Simulation summary

Calculations on ordered NiGe<sub>0.375</sub>Si<sub>0.625</sub> in Pm, monoclinic (-2.25% biaxial strain in the (001) plane, other dimensions held) with PBEsol yield a calculated band gap of 0.00 eV.

With PET-OMat-S (machine-learned potential), we obtain for Mg<sub>7</sub>Se<sub>2</sub>Te<sub>5</sub> in R3m, rhombohedral (remark: without LO-TO splitting) a top zone-centre optical mode of 300 cm^-1.